First-principles data

Calculations on an Y–vacancy defect pair (Y_Hf–V_O) in baddeleyite-type HfO2 (charge 0, spin 1/2, on the O site with 3 Hf at a mean 2.08 Å, about C1 symmetry, nucleus: Y with 6 O at 2.14 to 2.29 Å, part of the defect, 4.03 Å from the atom with the most spin) with PBEsol on HSE06 geometries yield a spin density integrated over the atom's Voronoi cell of 0.160 electrons.

With r2SCAN, we obtain for a Zn atom (bonded to 3 O; to 4 O without the defect; 3.80 Å from the defect) at an O vacancy holding two H (charge 0; as two H on metals; the missing O was bonded to 1 In, 1 Ga and 1 Zn; nearest metals Ga at 1.9 Å, Zn at 2.3 Å, In at 2.5 Å, Ga at 2.8 Å and Ga at 3.1 Å) in amorphous InGaZnO4 (a-InGaZnO4) (remark: not checked against measurements; a learned potential made the glass; includes a lasting rearrangement of the glass; with the core hole its sign may differ) an initial-state Zn 1s core-level binding energy shift relative to the Zn average in the defect-free film of 0.56 eV and an initial-state contribution to the Zn 1s binding energy shift, referenced to the same atom with no defect present of 0.47 eV.